First-principles data

compound; functional; length of the reacting Ti–I bond in the first reactant [angstrom]; Mayer bond index for the Ti-I bond that reacts in the first reactant; Hirshfeld charge of Ti in the first reactant [e]; H–S interatomic distance for the bond undergoing reaction in the second reactant [angstrom]; BO_Mayer(H–S) of the reacting bond in reactant 2
reaction of TiI4 with CH3SH to form Ti(CH3S)I3 and HI in the gas phase; ωB97X-D3(BJ); 2.49; 1.33; 0.17; 1.34; 0.98